First-principles data

| crystal | space group | system | method | result |
|---|---|---|---|---|
| HfZr2N4 | Cmcm | - | HSE06 | HSE06 hole complexity factor 1.4; smallest principal hole effective mass (HSE06) 0.36 m0; HSE06 hole effective mass along the heaviest direction 2.70 m0; smallest HSE06-calculated vertical energy distance from the hole band to the next band near the VB edge 0.35 eV; assured hole Fermi surface complexity factor (HSE06) 1.4; assured HSE06 hole DOS effective mass 1.05 m0 |
| BeAl2SiN4 | Pmn21 | - | r²SCAN | computed band gap 5.71 eV |
| strontium orthostannate | Cmce | Cu interstitial defect | the study of a defect (r2SCAN, against HSE06's band edges) | mid-gap defect formation energy in the most favourable chemical-potential limit 2.03 eV; formation energy of the interstitial with the Fermi level at midgap, referenced to the pure element 2.03 eV |
| Ta5Ru6Rh | Immm | - | PBEsol | bulk modulus 277 GPa |
| sulfur | P3_221 | - | DD-RSH-CAM | computed Eg^dir − Eg (DD-RSH-CAM) 0.19 eV |
| CsTl2NbS4 | I-42m | - | r2SCAN+rVV10 | volume per atom 30.5 Å³/atom |
| Hf4AlAs | I422 | - | r²SCAN | bulk modulus 135 GPa |
| BaIrZn3(010) slab | Imma | - | r2SCAN+rVV10 | surface energy σ 1.15 J/m^2 |